DFT results

## Mg2CdZn2Se5 (space group R3m)
MACE-MPA-0 (machine-learned potential) results
remark: without LO-TO splitting
highest zone-center phonon frequency: 310 cm⁻¹